Simulation summary

crystal & symmetry & case & method & remark & result \\
\hline
LiNbNCl & P-6m2, #187 & (0001) in-plane biaxial strain of +1.6% & PBE+D3(BJ) & - & atomic volume 13.0 Å³/atom \\
Ti$_5$Se$_4$ & I4/m, #87 & - & r2SCAN+D3(BJ)-ATM & - & DOS near E$_F$ (about ±0.2 eV) 0.703 states/eV per atom \\
K$_2$GaBO$_4$ & F-43m, #216 & under an applied pressure of 7.5 GPa & PET-OMAD-S (machine-learned potential) & without LO-TO splitting & highest Γ-point phonon frequency 1099 cm⁻¹ \\
ordered Ge$_{0.75}$Si$_{0.25}$O$_2$ & C2, #5 & +1.6% biaxial strain in (010), no Poisson relaxation & PBE & without LO-TO splitting & highest Γ-point phonon frequency 1032 cm⁻¹ \\
LuTa3O9 & P21/m & - & PBEsol & - & atomic volume 12.1 Å³/atom \\
HfZrSn$_2$O$_8$ & Cmm2, #35 & - & MACE-MPA-0+D3(BJ) (machine-learned potential) & - & atomic volume 12.6 Å³/atom \\
B$_4$N$_3$P & P-6m2, #187 & - & MACE-MPA-0+D3(BJ) (machine-learned potential) & - & min. optical phonon freq. at Γ (imag. as negative) -516.7 cm⁻¹ \\
ZrWN$_2$ & P-6, #174 & - & PBE & - & atomic volume 11.9 Å³/atom \\